First-principles data

DD-PBE0 run on nitrogen substituting for oxygen in amorphous InGaZnO4, O site with Ga–O = 1.82 Å and In–O = 2.10, 2.11 Å before defect formation (remark: a learned potential made the glass; not checked against measurements, and a related check on crystals missed; one site in one model) finished: reaction energy ΔE for V_O (charge 0) + ½N2 → filled site (charge -1) with E_F at the conduction band minimum (negative if favourable) = 0.37 eV, reaction energy ΔE for V_O (charge +2) + ½N2 → filled site (charge -1) with E_F at the conduction band minimum (negative if favourable) = -0.70 eV